First-principles data

Substitutional Cu (CuSi) in silicon (charge -2, spin 1/2, about Cs symmetry, nucleus: Si with 4 Si at 2.36 to 2.37 Å, 2.37 Å from the atom with the most spin, mean of 2 alike) was studied in r²SCAN on HSE06 geometries (remark: the isotropic part lacks core polarization), where its Fermi-contact hyperfine coupling a for silicon-29 equals -13.4 MHz and its anisotropic ²⁹Si hyperfine constant b (A∥ = a + 2b) equals -2.27 MHz.